rSCAN predicts that Rb2TlFeO4 (I-4) (remark: not the ground state) has a magnetization M of 0.6 μB per atom.
PBEsol gives the (10-10) face of FePt5 (P-62m) (slab thickness = 16.5 Å) a magnetization M of 0.8 μB per atom.
SOGGA predicts that Co3Ag2Al (C2/m) has a magnetization M of 0.8 μB per atom.
PBEsol predicts that the (111) face of Co8N (Fm-3m) (slab thickness = 16.4 Å) has a magnetization M of 1.2 μB per atom.
r2SCAN predicts that the (110) face of Fe3Co3Pt2Ni2 (P4mm) (slab thickness = 5.9 Å) has a magnetization M of 1.7 μB per atom.
HSE06 predicts that the (010) face of FeBi2F8 (C2/m) (slab thickness = 11.0 Å) has a magnetization M of 0.4 μB per atom.
HSE06 gives a film, in (100) orientation, of CuNiO2 (approximately 7 Å thick, indexed in the unit cell of the ordered structure) (remark: doubtful) a magnetization M of 0.3 μB per atom.
TASK predicts that Rb2NaMnH6 (P-3m1) has a magnetization M of 0.4 μB per atom.
optPBE-vdW gives a film, in (110) orientation, of MnAl4 (~9 Å thick ({210} of the parent cubic lattice), outermost Al replaced by Tl) a magnetization M of 0.3 μB per atom.
r2SCAN predicts that the (110) face of IrCo2Ni2Al5 (P4mm) (slab thickness = 8.2 Å) has a magnetization M of 0.1 μB per atom.
r2SCAN gives KTi3O6 (P2_1/m) a magnetization M of 0.1 μB per atom.
HSE06 gives the (100) surface of VPd5 (Cmmm) (7.7 Å film) a magnetization M of 0.3 μB per atom.
PBEsol predicts that the (100) surface of Mn2Hg5 (P4/mbm) (4.9 Å film) has a magnetization M of 1.2 μB per atom.
r2SCAN gives the (11-20) face of LiRaFeF6 (P312) (slab thickness = 8.0 Å) a magnetization M of 0.6 μB per atom.
HSE06 gives NiCu5 (P-3m1) a magnetization M of 0.2 μB per atom.
PBEsol gives UFe2Si2 (I4/mmm) a magnetization M of 0.1 μB per atom.